{"formula": "amorphous In-Ga-Zn-O (In:Ga:Zn = 2:1:1)", "case": "In atom (bonded to 5 O; 3.79 Å from the defect) at interstitial H (charge -1; as a hydroxyl; nearest metals Ga at 2.4 Å, Zn at 2.6 Å, Ga at 2.6 Å, Ga at 2.6 Å and In at 2.9 Å)", "xc": "DFT (r2SCAN)", "remark": "such values missed their lab check, which had only other elements; a learned potential made the glass; the structure isn't a minimum in HSE06; metals trap two of the electrons, and in HSE06 such forms are almost never as stable as charge +1; includes a lasting rearrangement of the glass", "quadrupole coupling C_Q of ¹¹⁵In [MHz]": 77, "field-gradient asymmetry η": 0.61}
{"formula": "amorphous In-Ga-Zn-O (In:Ga:Zn = 1:2:1)", "case": "In atom (bonded to 5 O; 3.45 Å from the defect) at an O vacancy holding two H (charge 0; as two H on metals; the missing O was bonded to 1 In, 2 Ga and 1 Zn; nearest metals Zn at 1.9 Å, Ga at 2.0 Å, In at 2.2 Å, Ga at 3.0 Å and Ga at 3.2 Å)", "xc": "DFT (r2SCAN)", "remark": "such values missed their lab check, which had only other elements; a learned potential made the glass; includes a lasting rearrangement of the glass; the sign means little, as η is near 1", "quadrupole coupling C_Q of ¹¹⁵In [MHz]": -288, "field-gradient asymmetry η": 0.98}
{"formula": "amorphous In-Zn oxide (In:Zn = 2:1)", "case": "In atom (bonded to 6 O; 3.60 Å from the defect) at interstitial H (charge -1; as H on metal; nearest metals Zn at 1.7 Å, In at 2.0 Å, Zn at 2.7 Å, In at 2.8 Å and In at 3.2 Å)", "xc": "LAK on r²SCAN geometries", "remark": "such values missed their lab check, which had only other elements; a learned potential made the glass; usually not the lowest form at this charge", "quadrupole coupling C_Q of ¹¹⁵In [MHz]": -166}
{"formula": "amorphous In₂O₃", "case": "In atom (bonded to 5 O; 2.84 Å from the defect) at interstitial H (charge +1; as a hydroxyl; nearest metals In at 2.7 Å, In at 2.7 Å, In at 2.7 Å, In at 2.8 Å and In at 2.9 Å)", "xc": "DFT (r2SCAN)", "remark": "such values missed their lab check, which had only other elements; a learned potential made the glass", "quadrupole coupling C_Q of ¹¹⁵In [MHz]": -364, "field-gradient asymmetry η": 0.23}
{"formula": "amorphous In-Ga-Zn-O (In:Ga:Zn = 1:1:4)", "case": "In atom (bonded to 6 O; 2.72 Å from the defect) at interstitial H (charge -1; as a hydroxyl; nearest metals Ga at 2.5 Å, In at 2.5 Å, In at 2.6 Å, In at 2.7 Å and Zn at 2.8 Å)", "xc": "LAK on r²SCAN geometries", "remark": "such values missed their lab check, which had only other elements; a learned potential made the glass; it may ionize in a larger cell; metals trap two of the electrons, and in HSE06 such forms are almost never as stable as charge +1; includes a lasting rearrangement of the glass", "quadrupole coupling C_Q of ¹¹⁵In [MHz]": 164}
{"formula": "amorphous In-Ga oxide (In:Ga = 2:1)", "case": "In atom (bonded to 6 O; 3.03 Å from the defect) at interstitial H (charge +1; as a hydroxyl; nearest metals In at 2.4 Å, In at 2.6 Å, In at 2.7 Å, In at 2.7 Å and Ga at 2.9 Å)", "xc": "HSE06 on r²SCAN geometries", "remark": "such values missed their lab check, which had only other elements; a learned potential made the glass", "quadrupole coupling C_Q of ¹¹⁵In [MHz]": -220}
{"formula": "amorphous In-Ga-Zn oxide (In:Ga:Zn = 2:2:1)", "case": "In atom (bonded to 5 O at 2.10 to 2.26 Å), defect-free, quenched sample 8", "xc": "HSE06 on r²SCAN geometries", "remark": "such values missed their lab check, which had only other elements; a learned potential made the glass", "quadrupole coupling C_Q of ¹¹⁵In [MHz]": 204}
{"formula": "amorphous In-Ga-Zn-O (In:Ga:Zn = 1:4:1)", "case": "In atom (with a share of the trapped electrons; neighbours O at 2.11, 2.23, 2.27 and 2.46 Å; nearest metal Ga at 2.66 Å; 4.24 Å from the defect) at interstitial H (charge -1; as a hydroxyl; nearest metals Ga at 2.4 Å, Ga at 2.5 Å, Ga at 2.9 Å, In at 3.1 Å and Ga at 3.3 Å)", "xc": "DFT (r2SCAN)", "remark": "such values missed their lab check, which had only other elements; a learned potential made the glass; metals trap two of the electrons, and in HSE06 such forms are almost never as stable as charge +1", "quadrupole coupling C_Q of ¹¹⁵In [MHz]": -432, "field-gradient asymmetry η": 0.17}
{"formula": "amorphous In-Ga-Zn-O (In:Ga:Zn = 10:1:1)", "case": "In atom (bonded to 6 O at 2.08 to 2.38 Å), quenched, defect-free, sample ID 4", "xc": "r²SCAN with semicore states", "remark": "such values missed their lab check, which had only other elements; a learned potential made the glass; the sign means little, as η is near 1", "quadrupole coupling C_Q of ¹¹⁵In [MHz]": 164}
{"formula": "amorphous In-Ga mixed oxide with a molar In-to-Ga ratio of 1:1", "case": "In atom (bonded to 6 O; 2.75 Å from the defect) at an O vacancy holding one H (charge +1; as H on metal; the missing O was bonded to 3 In and 1 Ga; nearest metals Ga at 1.9 Å, In at 2.2 Å, In at 2.5 Å, In at 2.8 Å and In at 3.2 Å)", "xc": "LAK on r²SCAN geometries", "remark": "such values missed their lab check, which had only other elements; a learned potential made the glass", "quadrupole coupling C_Q of ¹¹⁵In [MHz]": -188}
{"formula": "amorphous In-Ga-Zn oxide (In:Ga:Zn = 3:1:2)", "case": "In atom (bonded to 5 O at 2.09 to 2.27 Å), defect-free, quenched sample 1", "xc": "LAK on r²SCAN geometries", "remark": "such values missed their lab check, which had only other elements; a learned potential made the glass", "quadrupole coupling C_Q of ¹¹⁵In [MHz]": 251}
{"formula": "amorphous In-Zn mixed oxide with a molar In-to-Zn ratio of 1:3", "case": "In atom (bonded to 5 O; to 6 O without the defect; 2.66 Å from the defect) at an O vacancy (charge +2; the missing O was bonded to 2 In and 2 Zn; nearest metals In at 2.2 Å, Zn at 2.5 Å, Zn at 2.5 Å, In at 2.7 Å and In at 3.2 Å)", "xc": "HSE06 on r²SCAN geometries", "remark": "such values missed their lab check, which had only other elements; a learned potential made the glass", "quadrupole coupling C_Q of ¹¹⁵In [MHz]": -244}
{"formula": "InGaZnO₄ (amorphous, quench rate = 270 K/ps)", "case": "In atom (bonded to 6 O at 2.12 to 2.33 Å), quenched, defect-free, sample ID 5", "xc": "LAK on r²SCAN geometries", "remark": "such values missed their lab check, which had only other elements; a learned potential made the glass", "quadrupole coupling C_Q of ¹¹⁵In [MHz]": -196}
{"formula": "amorphous In-Ga-Zn-O (In:Ga:Zn = 2:1:3)", "case": "In atom (bonded to 6 O; 2.62 Å from the defect) at interstitial H (charge -1; as a hydroxyl; nearest metals Zn at 2.4 Å, Zn at 2.5 Å, In at 2.6 Å, In at 2.6 Å and In at 2.7 Å)", "xc": "HSE06 on r²SCAN geometries", "remark": "such values missed their lab check, which had only other elements; a learned potential made the glass; metals trap two of the electrons, and in HSE06 such forms are almost never as stable as charge +1; includes a lasting rearrangement of the glass", "quadrupole coupling C_Q of ¹¹⁵In [MHz]": 126}
{"formula": "amorphous In-Ga-Zn-O (In:Ga:Zn = 3:1:1)", "case": "In atom (bonded to 5 O; 3.49 Å from the defect) at an O vacancy holding one H (charge -1; as H on metal; the missing O was bonded to 2 In and 1 Zn; nearest metals Ga at 1.1 Å, Zn at 1.8 Å, Zn at 2.0 Å, In at 3.3 Å and Zn at 3.4 Å)", "xc": "HSE06 on r²SCAN geometries", "remark": "such values missed their lab check, which had only other elements; a learned potential made the glass; it may ionize in a larger cell; metals trap two of the electrons, and in HSE06 such forms are almost never as stable as charge +1", "quadrupole coupling C_Q of ¹¹⁵In [MHz]": 149}
{"formula": "amorphous In-Ga-Zn oxide (In:Ga:Zn = 5:1:3)", "case": "In atom (bonded to 5 O; 2.90 Å from the defect) at interstitial H (charge +1; as a hydroxyl; nearest metals Zn at 2.2 Å, Ga at 2.4 Å, In at 2.5 Å, In at 2.8 Å and In at 2.9 Å)", "xc": "LAK on r²SCAN geometries", "remark": "such values missed their lab check, which had only other elements; a learned potential made the glass", "quadrupole coupling C_Q of ¹¹⁵In [MHz]": 204}